Simulation summary

InGa3Al2N6 [Cm]
functional: HSE06
⟨dNN⟩ (N site, 4-fold coordination): 1.967 Å

InGa2NAs2 [Cm]
functional: r2SCAN
⟨dNN⟩ (N site, 4-fold coordination): 2.103 Å